Calculated properties

[PBEsol] Lu2Ni2In intermetallic, slab model of the (100) surface, ~7 Å thick, outermost Lu replaced by La: average distance from each atom to its closest neighbor = 2.598 Å, separation of the outermost nuclei along the surface normal = 6.441 Å, nearest-neighbor distance between a substituted site and the rest of the film = 2.754 Å
[r2SCAN] ZrTiCu (space group P4/nmm), (100) surface, 7.6 Å film: average distance from each atom to its closest neighbor = 2.678 Å, extent of the slab's atomic coordinates along the surface normal = 6.055 Å, min. internuclear distance = 2.554 Å
[r2SCAN] HfTi2O (hafnium titanium oxide) (space group No. 65), (100) facet, film 9.2 angstroms in thickness: average distance from each atom to its closest neighbor = 2.124 Å, extent of the slab's atomic coordinates along the surface normal = 7.237 Å, min. internuclear distance = 2.060 Å
[r2SCAN] HfNi3Ge2 (hafnium nickel germanide) (space group No. 194), (10-10) facet, film 7.0 angstroms in thickness: average distance from each atom to its closest neighbor = 2.423 Å, extent of the slab's atomic coordinates along the surface normal = 5.728 Å, min. internuclear distance = 2.313 Å
[PBEsol] PdAuSn6Sb2 (palladium gold tin antimonide), slab model of the (100) surface, thickness t ≈ 12 Å (ordered-cell indices), Pb substitution at the outermost Sn sites: average distance from each atom to its closest neighbor = 2.817 Å, separation of the outermost nuclei along the surface normal = 9.296 Å, nearest-neighbor distance between a substituted site and the rest of the film = 2.913 Å
[HSE06] corundum-type Ga2O3, (11-20) facet, film 7.5 angstroms in thickness: average distance from each atom to its closest neighbor = 1.880 Å, extent of the slab's atomic coordinates along the surface normal = 6.948 Å, min. internuclear distance = 1.800 Å
[HSE06] Mg2Zn2S3Te (space group Cm), (010) surface, 8.0 Å film: average distance from each atom to its closest neighbor = 2.366 Å, extent of the slab's atomic coordinates along the surface normal = 7.267 Å, min. internuclear distance = 2.274 Å
[HSE06] Cd3ZnSe3Te (space group Cm), (010) surface, 8.6 Å film: average distance from each atom to its closest neighbor = 2.549 Å, extent of the slab's atomic coordinates along the surface normal = 7.292 Å, min. internuclear distance = 2.399 Å
[r2SCAN] Ti2Ta2Ru3Cu intermetallic (space group No. 160), (11-20) facet, film 8.7 angstroms in thickness: average distance from each atom to its closest neighbor = 2.589 Å, extent of the slab's atomic coordinates along the surface normal = 6.753 Å, min. internuclear distance = 2.471 Å
[r2SCAN] LaPdCuSn2 intermetallic (space group No. 11), (010) facet, film 8.9 angstroms in thickness: average distance from each atom to its closest neighbor = 2.745 Å, extent of the slab's atomic coordinates along the surface normal = 7.214 Å, min. internuclear distance = 2.571 Å
[HSE06] Tl2HgBr4 (thallium mercury bromide) (space group No. 12), (100) facet, film 11.8 angstroms in thickness: average distance from each atom to its closest neighbor = 2.842 Å, extent of the slab's atomic coordinates along the surface normal = 11.05 Å, min. internuclear distance = 2.540 Å
[r2SCAN] ordered Zr0.25Ti0.75N (space group No. 139), (100) facet, film 8.6 angstroms in thickness: average distance from each atom to its closest neighbor = 2.068 Å, extent of the slab's atomic coordinates along the surface normal = 6.627 Å, min. internuclear distance = 1.983 Å